Computed values

compound & symmetry & case & method & computed bandgap energy [eV] \\
\hline
ZnSiO3 & Amm2 & - & GW (G0W0@r2SCAN) & 5.82 \\
CsNbS$_{2}$ & P$\bar{6}$m2, no. 187 & - & HSE03 & 0.47 \\
InAl3Ga2N6 & Cm & -1.5% biaxial strain in the (001) plane & LDA & 2.53 \\
ScAgSSe & R3m, no. 160 & - & r²SCAN & 1.34 \\